Calculated properties

Compound, Symmetry, Functional, Static permittivity
zinc aluminum selenide (ZnAl2Se4), Fd-3m, DFT (r2SCAN), 12.0